Computed values

Task: estimate the r2SCAN meta-GGA result for monoclinic Ba₂La₂O₅ (barium lanthanum oxide) (#14).
Answer: mean bond length between the La site and its 4 nearest neighbours 2.410 Å